Computed values

| compound | space group | system | theory | Bader charge of Pd (at the transition state) [e] | magnetic moment of Pd (at the transition state) [μB] | relaxation volume (at the transition state) [Å³] | shortest Pd-B distance (at the transition state) [Å] | shortest Pd-Zr distance (at the transition state) [Å] |
|---|---|---|---|---|---|---|---|---|
| ZrB2 | P6/mmm | Pd migration by the vacancy mechanism, on Zr's site, paired with a vacancy of Zr | r2SCAN | -0.30 | 0 | 2.0 | 2.26 | 2.69 |